DFT results

tetragonal Ta4N5 (space group I4/m), one B atom captured by the Ta monovacancy, nearest neighbors of B: 3 N by r2SCAN+rVV10 on rescaled r2SCAN geometries (remark: not checked against measurements) → binding energy E_b between the vacancy and the B interstitial (zero-point vibrations omitted, positive if binding is favourable) 2.14 eV, energy released when the vacancy captures an interstitial B atom (positive if exothermic, with r²SCAN zero-point correction) 2.15 eV